DFT results

Crystal & Symmetry & Case & Theory & Remark & Result \\
\hline
Ba$_2$GaZrO$_5$F & P4mm & - & HSE06 hybrid DFT & - & magnetic moment 0.0 μB/atom \\
(0 0 1)-oriented NaSr$_5$Ca$_2$MnMo$_7$O$_{32}$ surface & P-4 & - & r2SCAN+rVV10 & - & depth of the conduction band minimum below the vacuum level in semilocal DFT 6.07 eV; semilocal ionisation potential IP = E$_{vac}$ − E$_V$ 7.43 eV \\
Ta$_2$PdC & P-3m1 & - & r2SCAN meta-GGA & - & mean atomic volume 14 A^3/atom \\
(0 2 1)-oriented SiB$_{12}$C$_2$ surface & Cm & - & r2SCAN meta-GGA & may be polar & surface energy per unit area 3.0 J m⁻² \\
Hf$_5$MnSb$_3$ & P6$_3$/mcm & interstitial O atom (O$_\text{i}$) & r2SCAN meta-GGA & - & binding energy of a single interstitial O atom 4.07 eV; partial atomic volume of a single added O atom 10.1 Å³; O-induced change in net cell magnetic moment (one atom added) 0.79 μ_B \\
W17InP2 & P4/mmm & - & r2SCAN meta-GGA & - & magnetic moment 0.0 μB/atom \\
Nb2S3 & P6322 & (0001) surface & r2SCAN meta-GGA & - & surface energy per unit area 1.1 J m⁻² \\
Rb$_2$GdScO$_4$ & P2/c & - & HSE06 hybrid DFT & the magnetic order is undecided & largest atom-resolved magnetic moment 6.87 μ_B; magnetisation μ$_{0M}$ 0.00 T; energy advantage of parallel spin alignment over the best alternative arrangement -1 meV per magnetic atom \\